First-principles data

We ran r²SCAN+U+rVV10 on Cs3LiCr2Cl9 [C2/m] and found that its local magnetic moment on Cr is 3.13 μB.
We ran r2SCAN on Nb4C2BiS [P-6m2] and found that its N(EF) with SOC is 0.46 per eV per atom.
When Zn3B7O13F [R3c] is calculated with r2SCAN, the number of 3d electrons per zinc atom in filled states is 10, the band center ε_3d − E_VBM of occupied Zn states is -4.06 eV, the number of 2p electrons per boron atom in filled states is 1.1, the band center ε_2p − E_VBM of occupied B states is -5.55 eV, the number of 2p electrons per oxygen atom in filled states is 5.0 and the band center ε_2p − E_VBM of occupied O states is -3.35 eV.
When Sc2CO [Pmmn] is calculated with r2SCAN, the B/G is 1.32, the P-wave velocity VP is 9.24 km/s, the shear wave velocity is 5.67 km/s, the average speed of sound is 6.26 km/s, the Debye temperature is 815 K and the κph,min is 2.2 W m⁻¹ K⁻¹.